Calculated properties

interfacial F interstitial, NiSi0.5Ge0.5(010) on Si0.5Ge0.5(001), 1.62×10¹⁴ atoms/cm²
functional: hybrid DFT (HSE06)
remark: another sort of site lies lower; a nearly equal site gives another shift; a lone dopant may differ; an idealized interface; the same calculation in r2SCAN failed its lab check
energy of an interstitial in Si0.5Ge0.5 away from the interface, relative to the main interface site: 1.12 eV
energy at an interstitial site in the interface with respect to the main interfacial site: -0.03 eV
site energy w.r.t. the main interface site (substituting for Si, 1st NiSi0.5Ge0.5 atomic layer): -0.05 eV
energy of an interstitial in NiSi0.5Ge0.5 away from the interface, relative to the main interface site: 2.34 eV

film of orthorhombic V2MoO8(010) on rhombohedral MoS2(0001)
functional: r2SCAN+rVV10
work of separation: 0.27 J m⁻²
shortest interatomic distance across the interface: 2.96 Å
potential step due to the interface dipole: 1.12 eV

orthorhombic AgCu2PS4(010) on top of monoclinic La2SiO5(10-1)
functional: r2SCAN+rVV10 with HSE06 band edges
Ev(AgCu2PS4) - Ev(La2SiO5): 1.47 eV
Ec(AgCu2PS4) - Ec(La2SiO5): -2.28 eV

rutile-type CoF2(110) with a hexagonal PtSb(10-11) overlayer
functional: r2SCAN+rVV10 with HSE06 band edges
remark: this method failed a lab check: a barrier's change between two metals on one substrate
barrier height ΦBn: 3.04 eV
barrier height ΦBp: 1.93 eV